{"formula": "TiAl3-type Pd₃In", "case": "W atom occupying a Pd lattice site (site 2 of 2), site fraction 1/24", "xc": "DFT-r2SCAN", "length of lattice vector a [Å]": 4.071, "lattice parameter c [Å]": 7.751, "average distance from the dopant site to its 12 nearest neighbors [Å]": 2.800, "change in average atomic volume [%]": 0.481}
{"formula": "ZnGa₂O₄ spinel", "xc": "DFT-HSE06", "length of lattice vector a [Å]": 8.352, "density [g/cc]": 6.130, "mean nearest-neighbour distance [Å]": 1.985, "avg. distance from Zn to its 4 NNs [Å]": 1.981, "expt.": "a = 8.34 Å (H1_1 (spinel type), diffraction), density = 6.08 g/cm³ (spinel, X-ray density)"}